BiSe2 (C2/m), at 600 K
functional: r2SCAN+rVV10
median v_g (heat carriers, highest-κ direction): 1.3 km/s
median lifetime of heat-carrying phonons along the direction of highest thermal conductivity: 5.0 ps

TiS (P6₃/mmc, no. 194), 600 K
functional: r2SCAN
median phonon mean free path for heat conduction: 17 nm
median v_g of heat-carrying phonons: 4.1 km/s
median relaxation time of heat-carrying phonons: 4.1 ps

YbCdGe (P6̄2m, no. 189), hole carriers
functional: r2SCAN + SOC
remark: The undoped crystal's own electrons and holes change the coefficient by 10 μV/K or more up to 10²¹ per cm³ at 300 K, up to 10²¹ at 600 K and up to 10²¹ at 900 K, and the second set's often at heavier doping and lower temperature too. Those values, of which some even have their sign reversed, hang on the overlap, and on giving electrons and holes the same relaxation time. r2SCAN can close a real gap
Seebeck coefficient at 600 K and a carrier concentration of 1e+18 cm⁻³: -128 μV/K
Seebeck coefficient at 600 K and a carrier concentration of 1e+19 cm⁻³: -129 μV/K
Seebeck coefficient at 600 K and a carrier concentration of 1e+20 cm⁻³: -130 μV/K
Seebeck coefficient at 600 K and a carrier concentration of 1e+21 cm⁻³: -143 μV/K

CaMg₂S₃ (P3̄m1, no. 164)
functional: r2SCAN
ν of the strongest IR band: 240 1/cm
integrated intensity of the strongest infrared absorption band: 1629 km/mol
combined IR intensity of all vibrational modes: 3192 km/mol
highest LO frequency of the IR-active modes: 387 1/cm

ZrNiH3 (Cmcm)
functional: r2SCAN + SOC
remark: The undoped crystal's own electrons and holes change the coefficient by 10 μV/K or more up to 10²¹ per cm³ at 300 K, up to 10²¹ at 600 K and up to 10²¹ at 900 K, and the second set's often at heavier doping and lower temperature too. Those values hang on the overlap, and on giving electrons and holes the same relaxation time. r2SCAN can close a real gap
Seebeck coefficient S_a of the undoped material at room temperature: 8 μV/K
Seebeck coefficient S_a of the undoped material at 600 K: 16 μV/K
Seebeck coefficient S_a of the undoped material at 900 K: 23 μV/K
intrinsic Seebeck coefficient along the b axis at room temperature: -9 μV/K
intrinsic Seebeck coefficient along the b axis at 600 K: -17 μV/K
intrinsic Seebeck coefficient along the b axis at 900 K: -23 μV/K

rock-salt CdS
functional: r2SCAN
ν of the strongest IR band: 138 1/cm
integrated intensity of the strongest infrared absorption band: 982 km/mol
combined IR intensity of all vibrational modes: 982 km/mol
highest LO frequency of the IR-active modes: 268 1/cm
measured: CdS (P63mc): zone-centre LO phonon = 305 cm⁻¹

InVO₄ (Pnc2, no. 30), 600 K
functional: r2SCAN
phonon thermal conductivity along the a axis: 4.1 W/m-K
κ_L,b: 2.9 W/m-K
lattice part of the thermal conductivity along c: 1.9 W/m-K

LuCuO₃ (Pnma, no. 62)
functional: r2SCAN
RMS atomic displacement (O, a axis, 298 K): 0.082 Å
root mean square displacement (RMSD) of O along the crystallographic b axis at 298 K: 0.070 Å
298 K rms displacement ⟨u_c²⟩^(1/2) of oxygen atoms: 0.073 Å

Y3O2F5 (Pnma)
functional: r2SCAN
ν of the strongest IR band: 350 1/cm
integrated intensity of the strongest infrared absorption band: 628 km/mol
combined IR intensity of all vibrational modes: 4641 km/mol
highest LO frequency of the IR-active modes: 626 1/cm

Mg₃₁ZnO₃₂ (Pm3̄m, no. 221)
functional: r2SCAN
average frequency weighted by the Mg partial VDOS: 352 1/cm
average frequency weighted by the Zn partial VDOS: 185 1/cm
average frequency weighted by the O partial VDOS: 449 1/cm

NiMn2O6 (P-31m)
functional: r2SCAN+U
mean Ni on-site force constant: 177 N/m
mean Mn on-site force constant: 326 N/m
mean O on-site force constant: 212 N/m

MgMn2(BO3)2 (R-3)
functional: r2SCAN+U
largest phonon frequency in the Brillouin zone: 1352 1/cm
highest LO phonon frequency at Γ: 1352 1/cm
average phonon frequency ⟨ω⟩: 495 1/cm
Debye temp. (from avg. phonon frequency): 950 K
largest phonon DOS gap: 271 1/cm
vibrational energy at 0 K: 92.1 meV/atom

Ca₂Bi₂O₂Se₃ (C2/m, no. 12), hole carriers
functional: r2SCAN + SOC
remark: The undoped crystal's own electrons and holes change the coefficient by 10 μV/K or more up to 10¹⁸ per cm³ at 900 K, and the second set's often at heavier doping and lower temperature too. Those values hang on the gap, and on giving electrons and holes the same relaxation time. r2SCAN usually makes a gap too narrow. HSE06 gives these bands a gap of 0.97 eV
max. power factor/τ (Seebeck magnitude ≥ 100 μV/K, T = 300 K): 3.8 ×10¹⁰ W/(m K² s)
max. power factor/τ (Seebeck magnitude ≥ 100 μV/K, T = 600 K): 22 ×10¹⁰ W/(m K² s)

NaLi₂AcBi₂ (P3̄m1, no. 164)
functional: r2SCAN+rVV10
single-axis rms displacement u_rms (Na, 0 K): 0.073 Å
single-axis rms displacement u_rms (Li, 0 K): 0.096 Å
single-axis rms displacement u_rms (Ac, 0 K): 0.034 Å
single-axis rms displacement u_rms (Bi, 0 K): 0.035 Å

NaLi₂LaP₂ (P3̄m1, no. 164), 300 K
functional: r2SCAN
frequency below which phonons contribute 50% of κ_L in 100 nm grains: 68 1/cm
frequency below which phonons contribute 90% of κ_L in 100 nm grains: 208 1/cm

Ag₂PtF₆ (R3̄, no. 148)
functional: r2SCAN+rVV10
energy above hull (E_hull): 0.0 meV/atom
crystal binding energy relative to isolated atoms: 3.42 eV/atom
mass density: 7.15 g cm⁻³
formation energy per atom including spin-orbit coupling: -1.458 eV/atom